First-principles data

LaY$_{3}$Lu$_{4}$O$_{12}$ in Pm | r2SCAN (remark: doubtful: it includes the strain energy of another functional's geometry) | energy of mixing from LaLuO3 and YLuO3 in the Pnma structure 6.631 meV/atom